Simulation summary

According to DFT-r2SCAN, CuZr₂AsP in P3m1 (2 + 2 superlattice) has a mean atomic volume of 17.3 Å3/atom.
At the MEAM (force field) level, Ni₂CoFeMn₄ in Pmmm (1 + 1 superlattice) shows a mean atomic volume of 11.7 Å3/atom.
According to DFT-r2SCAN, ZnAlY₆Mg₄ in P2/m (1 + 1 superlattice) has a mean atomic volume of 25.9 Å3/atom.
According to DFT-r2SCAN, Ir₂Ti₂Gd in I4/mmm has a mean atomic volume of 19.3 Å3/atom.
At the DFT (LDA) level, PdNiSi in P4/nmm shows a mean atomic volume of 12.1 Å3/atom.
At the DFT-r2SCAN level, Sc4Mn4Si3Ge in Pm shows a mean atomic volume of 17.0 Å3/atom.
At the HISS level, Cu3FeSe2S2 in Cmm2 (1 + 1 superlattice) shows a mean atomic volume of 20.6 Å3/atom.
According to DFT-r2SCAN, Y₃PAs₂ in I4/mmm has a mean atomic volume of 24.1 Å3/atom.
At the DFT-PBEsol level, Cu₄Pd₆ZnMg in P3̄m1 (1 + 1 superlattice) shows a mean atomic volume of 13.4 Å3/atom.
At the PET-OMat-S (machine-learned potential) level, PtAuAl in Cmme (2 + 2 superlattice) shows a mean atomic volume of 15.9 Å3/atom.
According to DFT-PBEsol, Hf3Ti3Al2 in Pmm2 (1 + 1 superlattice) has a mean atomic volume of 18.1 Å3/atom.
At the DFT-PBEsol level, inverse Heusler CoMn₂Si shows a mean atomic volume of 10.7 Å3/atom.
At the DFT-PBEsol level, TiHfCa₂Sb₄ in P2/m (1 + 1 superlattice) shows a mean atomic volume of 26.2 Å3/atom.
According to DFT-PBEsol, RhMn₃Ti₂Zr₂ in P4mm (2 + 2 superlattice) has a mean atomic volume of 14.5 Å3/atom.
According to PET-OMat-S (machine-learned potential), Hf2TaNbMn4 in P4/mmm (1 + 1 superlattice) has a mean atomic volume of 15.0 Å3/atom.
According to DFT-PBEsol, GaAlNi₃Ta in Pmmm (1 + 1 superlattice) has a mean atomic volume of 12.5 Å3/atom.